Calculated properties

SCAN predicts that a sheet of ZrPtSe2Te2 (remark: doubtful) has an ionization potential of 5.0 eV.
LDA predicts that a sheet of SnBiInTe4 (remark: doubtful) has an ionization potential of 4.9 eV.
PBE gives a 2D form of As₂Se₃ an ionization potential of 5.2 eV.
r2SCAN predicts that a 2D form of CdI₂ (+3% equibiaxial in-plane strain) has an ionization potential of 6.9 eV.
revTPSS predicts that a 2D form of Ge₂SSe (-1.2% equibiaxial in-plane strain) has an ionization potential of 4.6 eV.
PBE predicts that a sheet of Hg2SnBr6 has an ionization potential of 6.5 eV.
HSE06@PBE predicts that a 2D form of GeTe (+1% equibiaxial in-plane strain) has an ionization potential of 4.5 eV.
r2SCAN predicts that a 2D form of PtZrS₂Se₂ (remark: doubtful) has an ionization potential of 6.1 eV.
PBE+D3(BJ) predicts that a 2D form of MgI₂ has an ionization potential of 6.5 eV.
PBE gives a 2D form of ScGe₂SbS₅ (remark: doubtful) an ionization potential of 6.4 eV.
HSE06@PBE predicts that a 2D form of PdTe₂ (+2% equibiaxial in-plane strain) has an ionization potential of 5.7 eV.
HSE06 gives a sheet of As2Te3 (-0.75% uniaxial strain along a shortest lattice vector) an ionization potential of 4.9 eV.